First-principles data

We ran r²SCAN on an O atom (bonded to 2 In and 1 Zn; 3.56 Å from the defect) at interstitial H (charge -1; as a hydroxyl; nearest metals Ga at 2.4 Å, Ga at 2.5 Å, Zn at 2.5 Å, Zn at 2.7 Å and In at 2.9 Å) in amorphous InGaZnO4 of low density (5.53 g/cm³) (remark: such values missed their lab check; a learned potential made the glass; metals trap two of the electrons, and in HSE06 such forms are almost never as stable as charge +1; includes a lasting rearrangement of the glass) and found that its oxygen-17 quadrupolar coupling C_Q is 4.79 MHz and its asymmetry parameter η of the electric field gradient tensor is 0.35.